{"compound": "monoclinic HfO2", "space_group": "P21/c", "system": "interstitial Rh, net spin 0 μB at charge +1 and 1 μB at charge 0", "method": "r²SCAN", "remark": "one charge is never the lowest (negative U); the host also self-traps holes; such barriers missed their lab check, and real ones can be far lower", "E_b,p (classical, CC diagram, q = 0 before capture) [eV]": 0.89}